Simulation summary

Q: What does DFT-r2SCAN give for AsLa2Ni4Sb3 (P-4m2, #115)?
A: The volume-normalized absorption cross section of a small nanosphere in water (400–700 nm) is 17 μm²/μm³ and the volume-normalized absorption cross section of a small nanosphere in water (700–1350 nm) is 7.3 μm²/μm³.

Task: estimate the DFT-r2SCAN result for ZnIn (P63/mmc).
Answer: volume-normalized absorption cross section of a small nanosphere in water (400–700 nm) 5.7 μm²/μm³ and volume-normalized absorption cross section of a small nanosphere in water (700–1350 nm) 1.6 μm²/μm³